Calculated properties

Crystal  Symmetry  Theory  Remark  Mixing enthalpy with respect to Pnnm Mg2C3 and Pnnm Ca2C3 [meV/atom]
monoclinic Mg3CaC6  Pm  PBEsol+D3(BJ)  doubtful: it includes the strain energy of another functional's geometry  18.98
orthorhombic MgCaC3  Pmn21  PBEsol+D3(BJ)  doubtful: it includes the strain energy of another functional's geometry  18.19